Simulation summary

Crystal, Symmetry, System, Theory, Result
Cr2FeS3Se, "Cm, no. 8", -, r²SCAN+U and HSE06, largest shear thickness coupling k2 0.5 %; largest clamped film e31f 0.19 C/m²; largest harvesting figure 0.27 GPa
Pd3S2, R32, -, DFT-r2SCAN, highest mode slope 6.1 cm-1/GPa; highest mode Gruneisen parameter 2.42; least Gruneisen parameter of modes from 50 cm-1 1.15; bulk modulus 113 GPa
IrO6Y2, "P21/c, no. 14", -, DFT-r2SCAN, vibrational free energy (50 K) 64 meV/atom; vibrational free energy (100 K) 63 meV/atom; vibrational free energy (200 K) 53 meV/atom; vibrational free energy (298 K) 35 meV/atom; vibrational free energy (600 K) -54 meV/atom; vibrational free energy (1000 K) -228 meV/atom
Ge2SbSe3, P21/m, at 300 K, r²SCAN+rVV10, cubic forces at classical thermal displacements percent of harmonic 20; four phonon percent of heat carrying phonons scattering 13; tunnelling percent of conductivity 6